Calculated properties

At the AM05 level, a Mn_i^{×} center in AgMnTiS4 in Imma, #74 (periodic cell with 28 atoms) shows a mean density of states in a window of roughly ±0.4 eV centred on E_F of 0.518 states/eV per atom, a spin polarisation in the vicinity of the Fermi level of -10.37 %, a total spin magnetic moment of the cell of 3.786 Bohr magnetons and a maximum local spin moment of 3.663 Bohr magnetons.

According to LAK, Sb2Se2Te in R3m, #160 has a computed widest gap in the density of states around E_F of 0.569 eV and a computed occupied-unoccupied gap of 0.569 eV.

At the AM05 level, ordered Sn0.2Ge0.6Si0.2 in P1, #1 shows a mean density of states in a window of roughly ±0.4 eV centred on E_F of 0.074 states/eV per atom.

According to r²SCAN, Fe substituting for Ir in VIr3 in Pm-3m (4.17% Fe) has a lattice parameter a of 3.799 Å, an average distance from the impurity site to the 12 nearest atoms of 2.647 Å and a volume change per atom of -0.821 %.

At the r²SCAN level, In3N2P in P3m1, #156 shows a lattice parameter a of 3.737 Å and a c-axis lattice parameter of 18.42 Å.

According to GGA-PBEsol, Sn2Ge6SeTe7 in P1 has a lattice parameter a of 4.200 Å, a lattice constant b of 7.456 Å and a c-axis lattice parameter of 13.96 Å.

At the r²SCAN level, P substituting for S in YAgSSe in R-3m (1 in 8) shows a total spin magnetic moment of the cell of 1 Bohr magnetons and a maximum local spin moment of 0.398 Bohr magnetons.

At the HSEsol level, a Vac_Cs^{×} center (site 1 of 2) in Cs4CdNi3F12 in R-3m, #166 (periodic cell with 40 atoms) shows a computed widest gap in the density of states around E_F of 3.196 eV, a computed occupied-unoccupied gap of 0.038 eV, a total spin magnetic moment of the cell of 13 Bohr magnetons and a maximum local spin moment of 2.099 Bohr magnetons.

According to r²SCAN+rVV10, Hf4Zr4Ir4CoNi3 in P-43m, #215 has a magnetization M of 0.13 μB per atom.

According to r²SCAN+rVV10, the (100) Ca4ZnO5 surface in I4, #79 (11.0-Å-thick slab) has an electron affinity of 1.32 eV.

At the r²SCAN-L level, Sb substituting for Te (site 4 of 5) in Hg5ZnSeTe5 in P1 (1 in 15) shows a computed occupied-unoccupied gap of 0.000 eV.

According to GGA-PBEsol, WAu5Zn2 in Fmmm, #69 has a mean atomic volume of 16.1 Å^3/atom.